Crystal; Case; Functional; Remark; Result
Mg-doped wurtzite ZnO with Mg on 25% of cation sites, filling adjacent (0001) planes one after another; relaxed lattice, Zn36Mg12O48 simulation cell; r2SCAN+rVV10; not checked against measurements; electromechanical coupling factor kt² 12.0 %
gas-phase dissociation GeMe(OMe)2 → Ge(OMe)2 + CH3; -; B2GP-PLYP-D3(BJ)//ωB97X-D3(BJ); not checked against measurements; 0 K bond dissociation energy 0.92 eV
dissociation of LaO(OH) into La(OH) and O in the gas phase; -; PBE0-D3(BJ)//ωB97X-D3(BJ); not checked against measurements; 0 K bond dissociation energy 7.07 eV
C at the Cu/TaN coincidence phase boundary, (111) plane of Cu against the Ta-terminated (0001) plane of WC-type TaN; A = 0.66 nm² per solute, coincidence lattice of 4:3 surface meshes, azimuthal rotation 30°, TaN strained by -0.6% and -0.6%; DFT-PBEsol; "the same calculation in r2SCAN missed its lab check; an idealized interface, with no sites tried inside the TaN; the two sides sheared, so it depends on the coverage; the conductor would break within itself first"; change in ideal work of separation per segregant atom, Rice-Wang thermodynamic model, segregant on the Cu fracture surface (negative if embrittling) 1.67 eV
second TS along the Si-N cleavage path for the reaction of HF with the silicon nitride model cluster Si(NH2)3-N(SiH3)2 (solvent: water); "3 further explicit waters, etchant at 1 mol/L, associative path; at this point: 2 H transfers"; B3LYP-D4/C-PCM; -; "d(Si–N) for the bond to the leaving group 1.750 Å; imaginary-mode frequency ν_i (magnitude) 797 cm-1"
reactant-side complex (gas-phase ligand exchange, NbF5 + Al(CH3)2Cl → NbClF4 + Al(CH3)2F); singlet spin state; ωB97M-V//ωB97X-D3(BJ); not checked against measurements; relative enthalpy at 298 K (vs. separated reactants) -89.1 kJ/mol
interstitial H atom beneath the Ru(0001) surface; H coverage 10.5 atoms/nm² (6 per cell), most weakly bound atom at its most stable subsurface site within 2.15 Å of the surface, the rest staying adsorbed; rev-vdW-DF2; -; "height h of H above the top atoms of the bare surface -0.75 Å; shortest H–Ru distance 1.82 Å; distance between H and its nearest H neighbour in the adsorbed layer 2.40 Å; atoms-in-molecules (AIM) charge of hydrogen -0.17 e"
WCl6 adsorbed on Si(100)-(2×1), with one Cl on each dimer atom; coverage 0.85 per nm², intact; r2SCAN+rVV10; not checked against measurements; adsorption energy E_ads (negative = exothermic) -0.36 eV